DFT results

[DFT (PBEsol)] grain boundary diffusion of Cl along the Σ5 (210)[001] symmetric tilt grain boundary in fcc Cu (remark: the same calculation in r2SCAN missed its lab check): E_seg relative to the most stable bulk Cu site (negative = bound) = -1.15 eV
[RPBE] Sn migration along the Ti-terminated Cu(111)/TiN(111) coincidence interface, near-coincidence 4:3 cell, rotated through 30°, TiN layer under -2.4% and -2.4% in-plane strain (remark: the same calculation in r2SCAN missed its lab check; an idealized interface): E_seg relative to the most stable bulk Cu site (negative = bound) = -0.41 eV
[DFT (PBEsol)] interfacial diffusion of Al at the Cu(111)/Ru(0001) coincidence interface, coincidence lattice with 13:12 surface cells, θ = 16.1°, ε(Ru) = -2.7%, -2.7% (remark: the same calculation in r2SCAN missed its lab check; an idealized interface): E_seg relative to the most stable bulk Cu site (negative = bound) = -0.34 eV
[r2SCAN meta-GGA] interfacial diffusion of Sn at the Cu(111)/Ti(0001) coincidence interface, coincidence lattice with 4:3 surface cells, θ = 30°, ε(Ti) = -0.6%, -0.6% (remark: this method missed its lab check; an idealized interface): E_seg relative to the most stable bulk Cu site (negative = bound) = -0.25 eV
[RPBE] Hf diffusion along the coincidence interface of Cu(111) with bcc Ta(110), coincidence lattice with 14:10 surface cells, θ = 10.2°, ε(Ta) = 3.1%, -2.7% (remark: the same calculation in r2SCAN missed its lab check; an idealized interface): E_seg relative to the most stable bulk Cu site (negative = bound) = -0.38 eV
[RPBE+D4] S diffusion along the coherent interface of Cu(111) with two sheets of h-BN, near-coincidence 1:1 cell, rotated through 0°, BN layer under 0.7% and 0.7% in-plane strain (remark: the same calculation in r2SCAN missed its lab check; an idealized interface): E_seg relative to the most stable bulk Cu site (negative = bound) = -1.48 eV
[DFT (PBEsol)] P diffusion along the coincidence interface of Cu(111) with Ta-terminated WC-type TaN(0001), near-coincidence 4:3 cell, rotated through 30°, TaN layer under -0.6% and -0.6% in-plane strain (remark: the same calculation in r2SCAN missed its lab check; an idealized interface): E_seg relative to the most stable bulk Cu site (negative = bound) = -0.75 eV